Computed values

| formula | space group | system | theory | remark | result |
|---|---|---|---|---|---|
| intermetallic Zr3TaCr8 | Cm | Mo atom occupying a Zr lattice site (MoZr) (next to 12 Cr, 3 Ta and 1 Zr), 1 of 9 replaced | r²SCAN+rVV10 | - | DOS near EF (about ±0.4 eV) 0.693 states/eV per atom |
| intermetallic TaNbW4Mo2 | P-4m2 | Zr atom occupying a W lattice site (ZrW) (site 1 of 3), with 25% zirconium | DFT-PBEsol | - | DOS near EF (about ±0.4 eV) 0.719 states/eV per atom |
| L10 VPt | - | - | hybrid DFT (HSE06) | - | DOS near EF (about ±0.4 eV) 0.469 states/eV per atom |
| Sr5Cu3 | Fmmm | Zn substituting for Cu (8-fold site), 1 in 12 | r²SCAN+rVV10 | - | DOS near EF (about ±0.4 eV) 0.683 states/eV per atom |
| intermetallic Zr2Ru3In | P4/mmm | Au atom occupying a Ru lattice site (AuRu) (next to 6 Ru and 8 Zr), 1 of 12 replaced | DFT (LDA) | - | DOS near EF (about ±0.4 eV) 0.376 states/eV per atom |
| Sc4As3Se | Pm-3m | - | DFT-PBEsol | - | DOS near EF (about ±0.4 eV) 0.260 states/eV per atom |
| Ti3Nb2CN4 | C2/m | Hf atom occupying a Ti lattice site (HfTi) (next to 2 C and 4 N), with 11.1% hafnium | DFT-PBEsol | - | DOS near EF (about ±0.4 eV) 0.390 states/eV per atom |
| strontium palladium antimonide SrPd6Sb4 | P-6m2 | neutral Pd-on-Sb antisite defect (PdSb) (9-fold site), calculated in a cell of 33 atoms | hybrid DFT (HSE06) | - | DOS near EF (about ±0.4 eV) 0.395 states/eV per atom |
| palladium silicide | P31m | Pt atom occupying a Pd lattice site (PtPd) (4-fold site), 1 of 18 replaced | hybrid DFT (HSE06) | - | DOS near EF (about ±0.4 eV) 0.173 states/eV per atom |
| Zr10CrSb4As | C2 | - | hybrid DFT (HSE06) | - | DOS near EF (about ±0.4 eV) 0.643 states/eV per atom |
| Ti4Ru3 | R-3 | - | DFT (r2SCAN) | doubtful: the average over energy may be far from the value at the Fermi level itself, and can even change the other way | DOS near EF (about ±0.4 eV) 0.654 states/eV per atom |
| Ba2Zn3Ga4Sn | P-4m2 | - | SOGGA | - | DOS near EF (about ±0.4 eV) 0.368 states/eV per atom |
| intermetallic Mo5RuAl2 | P-4m2 | Cd atom occupying an Al lattice site (CdAl), 1 of 8 replaced | hybrid DFT (HSE06) | - | DOS near EF (about ±0.4 eV) 0.427 states/eV per atom |
| W3Si5C8 | Pm | - | BEEF-vdW | - | DOS near EF (about ±0.4 eV) 0.359 states/eV per atom |
| MgY3Pd2CuAl2 | Amm2 | neutral Y monovacancy (VY) (site 2 of 2), calculated in a cell of 36 atoms | DFT-PBEsol | - | DOS near EF (about ±0.4 eV) 0.633 states/eV per atom |
| intermetallic Mn6Fe6CoNi2 | Cm | - | HISS | - | DOS near EF (about ±0.4 eV) 0.246 states/eV per atom; spin polarisation of the electronic states near the Fermi level 5.55 %; max. atomic spin moment ms 3.673 μ_B |